{"compound": "a 3-atom Co cluster on α-cristobalite SiO2(101) with 4.9 Si-H per nm²", "system": "lowest heaped or upright form", "method": "r2SCAN+rVV10", "remark": "the heaped form may be barely stable, or a saddle", "shortest Co-Co internuclear distance in the cluster [Å]": 2.22, "d_min to surface H [Å]": 1.65, "net Bader charge of the cluster [e]": 0.10, "μ_spin(cluster), Hirshfeld [μ_B]": 7.0, "cluster–substrate binding energy excluding the relaxation of the detached cluster (positive = bound) [eV]": 0.93}